{"compound": "free-standing (01-11) film of 6 cation layers cut from hexagonal (P-3m1) La2O3", "system": "indexed on a 3.9 × 3.9 × 6.1 Å cell, 2×1 cell, with 3 H2O taken up on each face per 55 Å² cell", "method": "r²SCAN on r²SCAN+rVV10 geometries", "remark": "not checked against measurements", "energy relative to the bulk hexagonal (P-3m1) phase and free H2O at 0 K [meV per cation]": -113.8}